Simulation summary

La3Fe4Si4 (lanthanum iron silicide) in I-43m was studied in r²SCAN, where its per-atom electron population of the occupied La(5d) states equals 2.3, its centroid of the occupied La 5d PDOS (E_F = 0) equals -2.73 eV, its per-atom electron population of the occupied La(4f) states equals 0.2, its centroid of the occupied La 4f PDOS (E_F = 0) equals -1.65 eV, its per-atom electron population of the occupied Fe(3d) states equals 6.8 and its centroid of the occupied Fe 3d PDOS (E_F = 0) equals -2.46 eV. Within r²SCAN+rVV10, ordered In0.125Ga0.875Sb in F-43m is found to have a G-modulus of 32.5 GPa, a Young's modulus of 81.2 GPa, a Poisson's ratio ν of 0.25, a D_calc of 5.61 g/cm3, a bulk modulus of elasticity of 54.1 GPa and a universal elastic anisotropy index of 0.44. MoOBr2 (molybdenum oxydibromide) in Immm was studied in r²SCAN+U+rVV10, where its net magnetization equals 0.0 Bohr magnetons per atom. C7H6N2O2S in Pna2_1 was studied in r²SCAN+rVV10, where its electron effective mass along c equals 1.3 m_e, its electron effective mass along a equals 3.7 m_e and its electron effective mass along b equals 5.5 m_e. ZrNb2Fe9 intermetallic in R-3m was studied in r²SCAN, where its per-atom electron population of the occupied Zr(4d) states equals 3.1, its centroid of the occupied Zr 4d PDOS (E_F = 0) equals -2.50 eV, its per-atom electron population of the occupied Nb(4d) states equals 4.3, its centroid of the occupied Nb 4d PDOS (E_F = 0) equals -2.61 eV, its per-atom electron population of the occupied Fe(3d) states equals 6.8 and its centroid of the occupied Fe 3d PDOS (E_F = 0) equals -2.66 eV. Within r²SCAN, Y5NiRu4 intermetallic in P4/mmm is found to have a B_0 of 112 GPa. Within r²SCAN+rVV10, CsTlAgI3 (cesium thallium silver iodide) in P2_1/m is found to have a mean energy of the filled silver 4d states measured from the valence band edge of -3.19 eV, a per-atom electron population of the occupied I(5p) states of 5.5 and a mean energy of the filled iodine 5p states measured from the valence band edge of -1.65 eV. Sr2Sb in I4/mmm was studied in r²SCAN+rVV10, where its second-order elastic constant C11 equals 56.0 GPa, its second-order elastic constant C12 equals 12.4 GPa, its second-order elastic constant C13 equals 15.9 GPa, its second-order elastic constant C33 equals 85.1 GPa, its second-order elastic constant C44 equals 19.7 GPa and its second-order elastic constant C66 equals 26.1 GPa. Within r²SCAN+rVV10, Tl3Ce2CrSe6 (thallium cerium chromium selenide) in C2/m is found to have a net magnetization of 0.4 Bohr magnetons per atom. C26H39Cl2N2O4Sc in C2 was studied in r²SCAN+rVV10, where its electron effective mass along a direction 19° from [10−1] equals 46 m_e. Within r²SCAN, BaPdAs2 (barium palladium arsenide) in Cmcm is found to have an imaginary part of the interband dielectric function at 0.5 eV of 52, an imaginary part of the interband dielectric function at 0.75 eV of 33, an imaginary part of the interband dielectric function at 1 eV of 21, an imaginary part of the interband dielectric function at 1.25 eV of 15, an imaginary part of the interband dielectric function at 1.5 eV of 13 and an imaginary part of the interband dielectric function at 2 eV of 8.9. LiPd2Pb intermetallic in Fm-3m was studied in r²SCAN, where its ħω_p equals 6.91 eV, its √⟨v_F²⟩ equals 8.78 ×10⁵ m/s and its ρλ equals 9.11 ×10⁻¹⁶ Ω m². Ni9CuGa2 intermetallic in P4/mmm was studied in r²SCAN, where its real part of the dielectric function at 633 nm equals -9.9 and its ε″(633 nm) equals 20. Within r²SCAN+rVV10, vacancy-ordered double perovskite rubidium hexabromoplatinate is found to have an electron band mass of 0.49 m_e. SrNi2Si in R-3m was studied in r²SCAN, where its first-neighbor distance r(Ni–Si) equals 2.34 angstrom and its first-neighbor distance r(Sr–Ni) equals 2.97 angstrom. MnCoGa2 intermetallic in P4/mmm was studied in r²SCAN, where its G-modulus equals 68.7 GPa, its Young's modulus equals 172 GPa, its Poisson's ratio ν equals 0.25, its D_calc equals 8.22 g/cm3, its bulk modulus of elasticity equals 117 GPa and its universal elastic anisotropy index equals 1.4.